DFT results

At the r2SCAN+rVV10 level, initially bare Pd(111), after adsorbing 7.6 Br per nm² (0.79 nm² cell) (remark: a rebuilt layer, which a real surface needn't reach; from a provisional projection; its electronic state is in doubt; r2SCAN+rVV10's magnetism here may be an artefact) shows an average ICOHP of the intact Pd–Pd back bonds before surface modification, for a lifted surface Pd that binds 4 added Br of -0.96 eV and an average ICOHP of the intact back bonds to Pd after modification, for a lifted surface Pd atom bonded to 4 added Br of -0.13 eV.